A self-supporting film (orientation (100), thickness 0.61 nm) of Al3Sc (Pm-3m) (conduction along [010] at 300 K, ordered array of 6 chlorine adatoms per nm² on the upper face of 3 atomic layers ending in aluminum on both sides) was studied in PBEsol on rescaled r²SCAN geometries (remark: not checked against measurements), where its width-normalised ballistic conductance for a chemical potential shift of -0.2 eV equals 4.93 G₀/nm, its width-normalised ballistic conductance for a chemical potential shift of -0.1 eV equals 4.87 G₀/nm, its width-normalised ballistic conductance for a chemical potential shift of +0.1 eV equals 5.05 G₀/nm and its width-normalised ballistic conductance for a chemical potential shift of +0.2 eV equals 4.79 G₀/nm.

Mo2Cl10 in solid form (molecular crystal in the P-1 structure, primitive cell of 1 formula unit) was studied in r²SCAN-D4//rev-vdW-DF2 (remark: the same calculation in rev-vdW-DF2 missed its lab check on differences between like compounds; melting and decomposition are ignored; the crystal has an imaginary mode; the crystal's vibrations may need more k-points; the crystal's electronic state is unsure), where its common logarithm of the equilibrium vapor pressure in Pa at 25 °C equals 1.2, its common logarithm of the equilibrium vapor pressure in Pa at 75 °C equals 3.2, its common logarithm of the equilibrium vapor pressure in Pa at 125 °C equals 4.6, its common logarithm of the equilibrium vapor pressure in Pa at 175 °C equals 5.8 and its equilibrium sublimation temperature at p = 1 Torr equals 319 K.

Within DFT (r2SCAN), Hg at the Si position (Hg_Si) in 4H-SiC (P6_3mc) (at the h site of Si, total magnetic moment 3 μ_B for q = +1 and 2 μ_B for q = 0) (remark: such energies were too low in their lab check) is found to have a vertical luminescence energy for conduction-band electron capture, initial defect charge +1 of 2.09 eV, a vertical optical ionization energy, electron to the conduction band, initial charge state 0 of 2.56 eV and a vertical photoionization energy for hole emission from charge state +1 of 0.52 eV.

Cr at the W position (Cr_W) in 2H-WS2 (P6_3/mmc) was studied in r²SCAN+rVV10, where its QTAIM charge of the Cr atom with the defect in the 0 charge state equals 1.19 e and its QTAIM charge of the Cr atom with the defect in the -1 charge state equals 1.23 e.